HSE06 on r²SCAN geometries gives an O atom (bonded to 2 In and 1 Ga; 2.79 Å from the defect) at an O vacancy holding one H (charge -1; as H on metal; the missing O was bonded to 2 Ga and 1 Zn; nearest metals Zn at 1.5 Å, Ga at 1.7 Å, Ga at 2.1 Å, In at 3.3 Å and In at 3.8 Å) in low-density amorphous InGaZnO4 (5.24 g/cm³) (remark: such values missed their lab check; a learned potential made the glass; metals trap two of the electrons, and in HSE06 such forms are almost never as stable as charge +1) a ¹⁷O quadrupole coupling constant (C_Q) of 3.91 MHz.